Relaxed structures from a DFT study of Bi at the Σ3 (110) twist grain boundary in bcc Mo

They can include metastable forms and reference structures, such as a clean host or a free molecule. Learned potentials proposed many of the starting structures, and made any amorphous part.

A periodic cell (1 Bi and 155 Mo atoms), relaxed in r2SCAN with the first 24 atoms held:
156
Lattice="7.7178 5.4573 0 -7.7178 5.4573 0 -1.2939 -1.0299 29.1011" pbc="T T T"
Mo -3.859 4.106 0.008
Mo 3.859 4.106 0.008
Mo -3.859 6.834 0.008
Mo 3.859 6.834 0.008
Mo -1.278 2.285 0.075
Mo 1.276 3.164 0.08
Mo -1.278 5.014 0.075
Mo 6.44 5.014 0.075
Mo -6.442 5.892 0.08
Mo 1.276 5.893 0.08
Mo -1.278 7.742 0.075
Mo 1.276 8.621 0.08
Mo -3.873 1.317 26.81
Mo 1.288 2.204 26.816
Mo -3.873 4.046 26.81
Mo 3.845 4.046 26.81
Mo -6.43 4.932 26.816
Mo 1.288 4.933 26.816
Mo -3.873 6.774 26.81
Mo 1.288 7.661 26.816
Mo -1.293 0.379 26.88
Mo -1.293 3.108 26.88
Mo -1.293 5.836 26.88
Mo -1.293 8.565 26.88
Mo 0 1.364 2.282
Mo 2.575 2.279 2.266
Mo -2.573 3.183 2.268
Mo 0 4.093 2.28
Mo -5.144 5.007 2.267
Mo 2.574 5.007 2.268
Mo -2.574 5.911 2.267
Mo 5.143 5.912 2.267
Mo 0 6.822 2.281
Mo 2.575 7.737 2.267
Mo -2.574 8.641 2.267
Mo -0.001 9.55 2.279
Mo -1.288 2.281 4.49
Mo 1.288 3.185 4.492
Mo -3.859 4.097 4.486
Mo 3.859 4.097 4.486
Mo -1.288 5.01 4.493
Mo 6.429 5.008 4.492
Mo -6.431 5.913 4.49
Mo 1.287 5.913 4.49
Mo -3.859 6.825 4.486
Mo 3.859 6.826 4.486
Mo -1.287 7.739 4.491
Mo 1.288 8.642 4.492
Mo -0.001 1.371 6.716
Mo 2.575 2.279 6.716
Mo -2.577 3.191 6.718
Mo -0.001 4.1 6.715
Mo -5.143 5.008 6.719
Mo 2.575 5.01 6.717
Mo -2.574 5.922 6.712
Mo 5.142 5.92 6.715
Mo -0.001 6.828 6.718
Mo 2.573 7.734 6.714
Mo -2.577 8.647 6.716
Mo -0.001 9.556 6.715
Mo -1.287 2.285 8.941
Mo 1.287 3.192 8.937
Mo -3.86 4.101 8.935
Mo 3.857 4.102 8.945
Mo -1.29 5.013 8.943
Mo 6.429 5.012 8.94
Mo -6.432 5.918 8.938
Mo 1.286 5.919 8.94
Mo -3.861 6.829 8.95
Mo -1.288 7.743 8.941
Mo 1.288 8.648 8.942
Mo 3.858 6.833 8.95
Mo 0 1.379 11.132
Mo 0.001 4.109 11.15
Mo 2.577 2.288 11.158
Mo -2.578 3.193 11.167
Mo -5.144 5.011 11.167
Mo 2.57 5.013 11.167
Mo -2.577 5.921 11.164
Mo 5.138 5.918 11.161
Mo -0.002 6.835 11.154
Mo 2.573 7.741 11.166
Mo -2.573 8.652 11.167
Mo -0.005 9.561 11.154
Mo -1.303 2.327 13.315
Mo 1.288 3.21 13.347
Mo 6.424 5.019 13.347
Mo -6.407 5.897 13.312
Mo -3.861 4.087 13.432
Mo 3.856 4.088 13.419
Mo -1.281 5.043 13.363
Mo 1.28 5.921 13.368
Mo -3.852 6.822 13.425
Mo 3.848 6.816 13.429
Mo -1.285 7.756 13.363
Mo 1.275 8.635 13.37
Bi -0.011 1.309 15.643
Mo 2.579 3.111 15.74
Mo -0.011 4.129 15.678
Mo 5.118 4.905 15.734
Mo -2.595 4.951 15.744
Mo 2.572 5.824 15.745
Mo -0.009 6.764 15.679
Mo -2.592 7.658 15.737
Mo -0.01 9.401 15.691
Mo -2.67 2.244 15.752
Mo -5.147 3.072 15.754
Mo -5.071 5.779 15.762
Mo -1.329 0.366 18.009
Mo 1.31 2.214 18.012
Mo -1.304 3.115 17.962
Mo -3.867 4.015 17.98
Mo 3.849 4.016 17.952
Mo -6.434 4.923 17.963
Mo 1.269 4.945 17.953
Mo -1.3 5.847 17.958
Mo -3.856 6.744 17.971
Mo 3.838 6.744 17.97
Mo 1.279 7.649 17.961
Mo -1.289 8.551 17.952
Mo -0.009 1.292 20.188
Mo -2.585 2.21 20.188
Mo -5.159 3.114 20.172
Mo 2.565 3.113 20.177
Mo -0.011 4.027 20.175
Mo -2.574 4.928 20.173
Mo 5.136 4.93 20.178
Mo -5.148 5.832 20.187
Mo 2.565 5.835 20.178
Mo -0.01 6.75 20.174
Mo -2.581 7.665 20.179
Mo -0.009 9.474 20.176
Mo -1.293 0.386 22.41
Mo -3.865 1.297 22.399
Mo 1.274 2.201 22.405
Mo -1.294 3.115 22.411
Mo -3.865 4.027 22.408
Mo 3.851 4.027 22.416
Mo -6.442 4.929 22.405
Mo 1.276 4.928 22.401
Mo -1.293 5.843 22.409
Mo -3.866 6.757 22.399
Mo 1.275 7.659 22.404
Mo -1.295 8.573 22.407
Mo -0.008 1.301 24.622
Mo -2.577 2.203 24.624
Mo -5.153 3.118 24.61
Mo 2.566 3.119 24.61
Mo -7.726 4.03 24.625
Mo -0.01 4.03 24.625
Mo -2.578 4.934 24.622
Mo 5.14 4.932 24.621
Mo -5.153 5.849 24.613
Mo 2.562 5.851 24.617
Mo -0.009 6.758 24.621
Mo -2.574 7.658 24.627

A periodic cell (1 Bi and 155 Mo atoms), relaxed in r2SCAN with the first 24 atoms held:
156
Lattice="7.7178 5.4573 0 -7.7178 5.4573 0 -1.2939 -1.0299 29.1011" pbc="T T T"
Mo -3.859 4.106 0.008
Mo 3.859 4.106 0.008
Mo -3.859 6.834 0.008
Mo 3.859 6.834 0.008
Mo -1.278 2.285 0.075
Mo 1.276 3.164 0.08
Mo -1.278 5.014 0.075
Mo 6.44 5.014 0.075
Mo -6.442 5.892 0.08
Mo 1.276 5.893 0.08
Mo -1.278 7.742 0.075
Mo 1.276 8.621 0.08
Mo -3.873 1.317 26.81
Mo 1.288 2.204 26.816
Mo -3.873 4.046 26.81
Mo 3.845 4.046 26.81
Mo -6.43 4.932 26.816
Mo 1.288 4.933 26.816
Mo -3.873 6.774 26.81
Mo 1.288 7.661 26.816
Mo -1.293 0.379 26.88
Mo -1.293 3.108 26.88
Mo -1.293 5.836 26.88
Mo -1.293 8.565 26.88
Mo -0.001 1.363 2.283
Mo 2.575 2.278 2.268
Mo -2.575 3.183 2.271
Mo -0.001 4.092 2.282
Mo -5.143 5.006 2.271
Mo 2.575 5.007 2.27
Mo -2.572 5.914 2.263
Mo 5.143 5.911 2.268
Mo -0.001 6.821 2.284
Mo 2.571 7.733 2.263
Mo -2.575 8.639 2.27
Mo -0.001 9.55 2.282
Mo -1.288 2.278 4.493
Mo 1.286 3.184 4.493
Mo -3.86 4.096 4.473
Mo 3.857 4.096 4.487
Mo -1.29 5.007 4.497
Mo 6.428 5.006 4.494
Mo -6.432 5.913 4.493
Mo 1.287 5.912 4.493
Mo -3.862 6.824 4.492
Mo 3.859 6.825 4.492
Mo -1.29 7.736 4.494
Mo 1.287 8.642 4.496
Mo -0.003 1.368 6.706
Mo 2.577 2.285 6.714
Mo -2.581 3.193 6.722
Mo -0.001 4.103 6.713
Mo -5.142 5.001 6.724
Mo 2.568 4.999 6.728
Mo -2.58 5.915 6.72
Mo 5.135 5.91 6.711
Mo -0.003 6.826 6.719
Mo 2.575 7.736 6.722
Mo -2.574 8.652 6.726
Mo -0.005 9.549 6.713
Mo -1.337 2.301 8.879
Mo 3.856 4.099 8.944
Mo -1.294 5.027 8.949
Mo -6.39 5.896 8.878
Mo 1.288 5.924 8.946
Mo -3.848 6.827 8.95
Mo 3.841 6.828 8.949
Mo -1.295 7.73 8.947
Mo 1.286 8.629 8.947
Mo 1.291 3.196 8.951
Mo -3.863 4.099 8.96
Mo 6.418 5.001 8.95
Bi -0.004 1.373 11.191
Mo 2.656 2.313 11.186
Mo -2.595 3.2 11.191
Mo -0.017 4.183 11.172
Mo -5.133 4.998 11.193
Mo 2.57 5.027 11.189
Mo -2.578 5.924 11.19
Mo 5.055 5.885 11.187
Mo -0.004 6.831 11.174
Mo 2.569 7.732 11.191
Mo -2.579 8.631 11.189
Mo 0.009 9.479 11.171
Mo 1.273 3.169 13.391
Mo -1.277 5.05 13.391
Mo 6.438 5.041 13.385
Mo 1.278 5.911 13.405
Mo -1.285 7.758 13.401
Mo 1.271 8.619 13.397
Mo -1.338 2.327 13.476
Mo -3.865 4.086 13.475
Mo 3.855 4.086 13.48
Mo -6.39 5.892 13.481
Mo -3.843 6.814 13.47
Mo 3.836 6.815 13.47
Mo -0.003 1.314 15.717
Mo -0.003 4.04 15.704
Mo 5.141 4.941 15.741
Mo -0.005 6.772 15.7
Mo -0.005 9.505 15.703
Mo -2.6 2.224 15.78
Mo -5.152 3.106 15.765
Mo 2.569 3.106 15.751
Mo -2.576 4.939 15.754
Mo -5.128 5.823 15.785
Mo 2.579 5.835 15.776
Mo -2.589 7.671 15.77
Mo -1.294 0.391 17.958
Mo 1.283 2.212 17.958
Mo -1.288 3.118 17.965
Mo -3.863 4.027 17.975
Mo 3.855 4.027 17.967
Mo -6.441 4.943 17.965
Mo 1.278 4.94 17.957
Mo -1.289 5.846 17.959
Mo -3.857 6.76 17.974
Mo 3.851 6.751 17.973
Mo 1.277 7.672 17.959
Mo -1.289 8.577 17.957
Mo -0.006 1.302 20.173
Mo -2.575 2.214 20.181
Mo -5.152 3.118 20.178
Mo 2.566 3.118 20.177
Mo -0.005 4.031 20.171
Mo -2.575 4.942 20.179
Mo 5.143 4.941 20.178
Mo -5.152 5.846 20.179
Mo 2.566 5.847 20.176
Mo -0.006 6.759 20.171
Mo -2.575 7.67 20.177
Mo -0.008 9.487 20.171
Mo -1.291 0.391 22.41
Mo -3.864 1.304 22.404
Mo 1.278 2.208 22.404
Mo -1.291 3.119 22.41
Mo -3.863 4.033 22.405
Mo 3.854 4.032 22.401
Mo -6.44 4.936 22.404
Mo 1.277 4.936 22.404
Mo -1.291 5.849 22.41
Mo -3.863 6.762 22.404
Mo 1.277 7.665 22.404
Mo -1.291 8.577 22.41
Mo -0.008 1.304 24.623
Mo -2.576 2.207 24.623
Mo -5.152 3.122 24.611
Mo 2.565 3.122 24.611
Mo -7.726 4.032 24.623
Mo -0.008 4.032 24.623
Mo -2.576 4.936 24.622
Mo 5.141 4.936 24.622
Mo -5.152 5.851 24.611
Mo 2.566 5.85 24.61
Mo -0.008 6.761 24.622
Mo -2.576 7.665 24.622

A slab (1 Bi and 156 Mo atoms), relaxed in r2SCAN with the first 24 atoms held:
157
Lattice="7.7178 5.4573 0 -7.7178 5.4573 0 0 0 39.62" pbc="T T F"
Mo 1.286 2.173 17.513
Mo -3.873 4.019 17.513
Mo 3.845 4.019 17.513
Mo -6.432 4.901 17.513
Mo 1.286 4.902 17.513
Mo -3.873 6.747 17.513
Mo 3.845 6.748 17.513
Mo 1.286 7.63 17.513
Mo -1.294 3.096 17.575
Mo -1.294 5.824 17.575
Mo 6.424 5.825 17.575
Mo -1.294 8.553 17.575
Mo 2.565 3.096 19.814
Mo -5.153 5.824 19.814
Mo 2.565 5.825 19.814
Mo 2.565 8.553 19.814
Mo -0.017 2.171 19.882
Mo -2.57 4.021 19.882
Mo 5.148 4.021 19.882
Mo -0.017 4.9 19.882
Mo -2.57 6.75 19.882
Mo 5.148 6.75 19.882
Mo -0.017 7.628 19.882
Mo -0.017 10.357 19.882
Mo 0.001 1.28 6.5
Mo -2.571 2.186 6.5
Mo 2.574 3.097 6.501
Mo 0.001 4.008 6.5
Mo -2.571 4.915 6.5
Mo 5.147 4.915 6.5
Mo -5.144 5.826 6.501
Mo 2.574 5.826 6.501
Mo 0.001 6.737 6.5
Mo -2.571 7.644 6.5
Mo 2.574 8.555 6.501
Mo 0.001 9.466 6.5
Mo 1.286 2.188 8.62
Mo -1.286 3.097 8.621
Mo -3.858 4.007 8.62
Mo 3.859 4.007 8.62
Mo -6.431 4.916 8.62
Mo 1.287 4.916 8.62
Mo -1.286 5.826 8.621
Mo 6.432 5.826 8.621
Mo -3.858 6.736 8.62
Mo 3.859 6.735 8.62
Mo 1.287 7.645 8.62
Mo -1.286 8.555 8.622
Mo -0.002 1.278 10.859
Mo -2.573 2.188 10.859
Mo 2.571 3.097 10.86
Mo -0.002 4.006 10.859
Mo -2.572 4.916 10.859
Mo 5.145 4.916 10.859
Mo -5.146 5.826 10.86
Mo 2.572 5.826 10.86
Mo -0.002 6.735 10.859
Mo -2.573 7.645 10.859
Mo 2.571 8.554 10.86
Mo -0.002 9.463 10.859
Mo 1.282 2.184 13.091
Mo -1.289 3.097 13.097
Mo -3.86 4.009 13.091
Mo 3.858 4.009 13.091
Mo -6.436 4.913 13.091
Mo 1.282 4.913 13.091
Mo -1.289 5.825 13.097
Mo 6.428 5.825 13.097
Mo -3.86 6.738 13.091
Mo 3.858 6.738 13.091
Mo 1.282 7.641 13.091
Mo -1.289 8.554 13.097
Mo -0.007 1.28 15.316
Mo -2.576 2.184 15.316
Mo 2.568 3.096 15.305
Mo -0.007 4.008 15.316
Mo -2.576 4.913 15.316
Mo 5.142 4.913 15.316
Mo -5.15 5.825 15.305
Mo 2.568 5.825 15.305
Mo -0.007 6.737 15.316
Mo -2.576 7.642 15.316
Mo 2.568 8.553 15.305
Mo -0.007 9.465 15.316
Mo 1.282 1.28 22.078
Mo -1.293 3.096 22.089
Mo 1.282 4.008 22.078
Mo -3.868 4.913 22.078
Mo 3.851 4.913 22.078
Mo -1.292 5.825 22.089
Mo 6.425 5.824 22.089
Mo 1.282 6.737 22.078
Mo -3.867 7.642 22.077
Mo 3.851 7.641 22.077
Mo -1.292 8.553 22.09
Mo 1.282 9.466 22.077
Mo -0.004 2.183 24.305
Mo 2.567 3.096 24.299
Mo -2.579 4.009 24.303
Mo 5.138 4.008 24.305
Mo -0.003 4.913 24.304
Mo -5.15 5.826 24.299
Mo 2.567 5.825 24.297
Mo -2.579 6.737 24.305
Mo 5.139 6.737 24.306
Mo -0.003 7.641 24.305
Mo 2.567 8.554 24.3
Mo -0.004 10.37 24.306
Mo 1.285 1.275 26.537
Mo -1.288 3.099 26.535
Mo 1.286 4.003 26.532
Mo -3.866 4.918 26.536
Mo 3.854 4.914 26.536
Mo -1.293 5.826 26.533
Mo 6.427 5.823 26.534
Mo 1.282 6.731 26.535
Mo -3.865 7.645 26.534
Mo 3.853 7.645 26.53
Mo -1.292 8.555 26.537
Mo 1.284 9.464 26.533
Mo -0.007 2.177 28.76
Mo 2.57 3.094 28.766
Mo -2.581 4.001 28.757
Mo 5.142 4.006 28.768
Mo -0.004 4.915 28.769
Mo -5.149 5.826 28.767
Mo 2.575 5.83 28.755
Mo -2.576 6.737 28.768
Mo 5.142 6.734 28.763
Mo 0 7.653 28.76
Mo 2.569 8.554 28.762
Mo -0.004 10.372 28.766
Mo 1.281 1.28 31.017
Mo -1.294 3.088 31.002
Mo 1.274 4.013 30.971
Mo -3.856 4.916 31.012
Mo 3.851 4.914 31.012
Mo -1.279 5.819 30.97
Mo 6.423 5.814 31.01
Mo 1.289 6.743 31.002
Mo -3.862 7.644 31.012
Mo 3.856 7.644 31.004
Mo -1.286 8.551 31.017
Mo 1.289 9.475 31.011
Mo -0.001 2.182 33.137
Mo 2.512 3.142 33.141
Mo -2.58 4.008 33.138
Mo -0.002 4.915 33.09
Mo 2.573 5.824 33.139
Mo -2.518 6.689 33.139
Mo 5.131 6.711 33.123
Mo -0.004 7.648 33.139
Mo 2.581 8.579 33.125
Mo -0.003 10.372 33.138
Mo 5.141 4.007 33.213
Mo -5.145 5.825 33.211
Bi -3.858 7.647 35.406

A slab (1 Bi and 155 Mo atoms), relaxed in r2SCAN with the first 24 atoms held:
156
Lattice="7.7178 5.4573 0 -7.7178 5.4573 0 0 0 39.62" pbc="T T F"
Mo 1.286 2.173 17.513
Mo -3.873 4.019 17.513
Mo 3.845 4.019 17.513
Mo -6.432 4.901 17.513
Mo 1.286 4.902 17.513
Mo -3.873 6.747 17.513
Mo 3.845 6.748 17.513
Mo 1.286 7.63 17.513
Mo -1.294 3.096 17.575
Mo -1.294 5.824 17.575
Mo 6.424 5.825 17.575
Mo -1.294 8.553 17.575
Mo 2.565 3.096 19.814
Mo -5.153 5.824 19.814
Mo 2.565 5.825 19.814
Mo 2.565 8.553 19.814
Mo -0.017 2.171 19.882
Mo -2.57 4.021 19.882
Mo 5.148 4.021 19.882
Mo -0.017 4.9 19.882
Mo -2.57 6.75 19.882
Mo 5.148 6.75 19.882
Mo -0.017 7.628 19.882
Mo -0.017 10.357 19.882
Bi -5.144 5.825 5.732
Mo -0.081 1.334 6.521
Mo -2.562 2.15 6.477
Mo 2.558 3.174 6.533
Mo -0.006 4.043 6.477
Mo -2.489 4.858 6.521
Mo 5.132 4.941 6.503
Mo 2.575 5.825 6.468
Mo 0.016 6.708 6.503
Mo -2.554 7.654 6.503
Mo 2.59 8.475 6.533
Mo -0.016 9.452 6.503
Mo 1.294 2.174 8.617
Mo -1.286 3.096 8.65
Mo -3.865 4.018 8.617
Mo 3.848 4.02 8.621
Mo -6.441 4.915 8.624
Mo 1.283 4.919 8.638
Mo -1.278 5.811 8.63
Mo 6.425 5.838 8.63
Mo -3.849 6.734 8.624
Mo 3.864 6.73 8.638
Mo 1.299 7.629 8.621
Mo -1.286 8.553 8.6
Mo -2.577 7.643 10.846
Mo 0.003 9.463 10.846
Mo -0.001 1.28 10.866
Mo -2.574 2.192 10.86
Mo 2.569 3.095 10.862
Mo 0 4 10.86
Mo -2.573 4.913 10.866
Mo 5.15 4.91 10.866
Mo -5.146 5.825 10.856
Mo 2.572 5.825 10.871
Mo -0.006 6.739 10.865
Mo 2.575 8.554 10.862
Mo 1.283 2.183 13.091
Mo -1.289 3.096 13.103
Mo -3.86 4.009 13.091
Mo 3.862 4.004 13.088
Mo -6.433 4.913 13.086
Mo 1.282 4.911 13.095
Mo -1.292 5.83 13.092
Mo 6.432 5.82 13.092
Mo -3.863 6.737 13.086
Mo 3.858 6.739 13.096
Mo 1.278 7.645 13.088
Mo -1.289 8.553 13.113
Mo -0.005 1.277 15.318
Mo -2.574 2.184 15.314
Mo 2.568 3.094 15.306
Mo -0.008 4.008 15.314
Mo -2.577 4.915 15.318
Mo 5.139 4.916 15.323
Mo -5.15 5.825 15.303
Mo 2.568 5.825 15.3
Mo -0.004 6.734 15.323
Mo -2.575 7.643 15.313
Mo 2.567 8.555 15.306
Mo -0.008 9.463 15.313
Mo 1.282 1.279 22.077
Mo -1.293 3.096 22.089
Mo 1.282 4.008 22.077
Mo -3.867 4.913 22.077
Mo 3.851 4.913 22.078
Mo -1.293 5.825 22.089
Mo 6.425 5.825 22.089
Mo 1.282 6.737 22.078
Mo -3.868 7.642 22.077
Mo 3.85 7.641 22.077
Mo -1.293 8.553 22.089
Mo 1.282 9.465 22.077
Mo -0.004 2.184 24.304
Mo 2.567 3.096 24.298
Mo -2.58 4.008 24.304
Mo 5.138 4.008 24.304
Mo -0.004 4.913 24.304
Mo -5.15 5.825 24.298
Mo 2.567 5.825 24.298
Mo -2.579 6.737 24.304
Mo 5.138 6.737 24.304
Mo -0.004 7.641 24.304
Mo 2.567 8.554 24.298
Mo -0.004 10.37 24.304
Mo 1.283 1.276 26.533
Mo -1.291 3.096 26.533
Mo 1.284 4.005 26.533
Mo -3.865 4.916 26.533
Mo 3.853 4.916 26.533
Mo -1.291 5.825 26.533
Mo 6.427 5.825 26.533
Mo 1.283 6.734 26.533
Mo -3.865 7.645 26.533
Mo 3.853 7.645 26.533
Mo -1.291 8.554 26.533
Mo 1.283 9.462 26.533
Mo -0.004 2.187 28.763
Mo 2.569 3.096 28.761
Mo -2.576 4.006 28.763
Mo 5.142 4.006 28.762
Mo -0.004 4.915 28.762
Mo -5.149 5.825 28.761
Mo 2.569 5.825 28.761
Mo -2.576 6.735 28.762
Mo 5.142 6.735 28.762
Mo -0.004 7.644 28.762
Mo 2.569 8.554 28.761
Mo -0.004 10.373 28.762
Mo 1.283 1.278 31.005
Mo -1.29 3.097 31.004
Mo 1.283 4.006 31.005
Mo -3.862 4.916 31.005
Mo 3.856 4.916 31.005
Mo -1.29 5.825 31.004
Mo 6.428 5.825 31.004
Mo 1.283 6.735 31.005
Mo -3.862 7.644 31.005
Mo 3.856 7.644 31.005
Mo -1.29 8.554 31.004
Mo 1.283 9.463 31.005
Mo -0.003 2.186 33.131
Mo 2.57 3.097 33.131
Mo -2.576 4.007 33.131
Mo 5.142 4.007 33.131
Mo -0.003 4.915 33.131
Mo -5.148 5.825 33.131
Mo 2.57 5.825 33.131
Mo -2.576 6.736 33.131
Mo 5.142 6.736 33.131
Mo -0.003 7.644 33.131
Mo 2.57 8.554 33.131
Mo -0.003 10.372 33.131
